DFT results

When a surface Hf atom (bonded to 3 O and 4 F, and to F of the adsorbate; 2.1 Å below the adsorbate-free surface's top heavy atom) beside intact adsorbed XeF2 on fluorinated monoclinic HfO2(-111) with a surface F density of 18.3 × 10¹⁴ cm⁻² (surface coverage 0.76 nm⁻²) is calculated with PBEsol ΔSCF on r²SCAN+rVV10 geometries (remark: its lab check passed, but had no case like this; the surface is metastable, as it has a lower form; a bond of the surface opens; less sure for a transition metal in a compound), the Hf 4f7/2 core-level shift with respect to the substrate line is 1.00 eV.